Simulation summary

* Rb2Zn3O4 in C2/c, (110) surface: r²SCAN+rVV10 valence band maximum below the vacuum level 2.89 eV
* Cd₂EuSb₂ in P-3m1, face: (0 0 1): r²SCAN+rVV10, with faces that a learned potential relaxed and DFT didn't energy of formation of a 5 nm nanocrystal based on surface slabs optimised with an ML potential instead of DFT -0.500 eV atom⁻¹
* ε-Ag3Sn in Pmmn, (001) surface, another cut: DFT (r2SCAN) specific surface energy 0.68 J/m^2
* cadmium thiogallate (CdGa₂S₄), V_Cd×: r²SCAN+rVV10 change in net spin moment caused by a single vacancy 0.00 μB